{"compound": "Ca5MnP4", "space_group": "Cm", "method": "DFT-r2SCAN", "remark": "not the ground state", "max. atomic spin moment ms [μ_B]": 4.235}
{"compound": "trigonal CsMnVCl6", "space_group": "P312, No. 149", "method": "DFT-r2SCAN", "max. atomic spin moment ms [μ_B]": 4.525}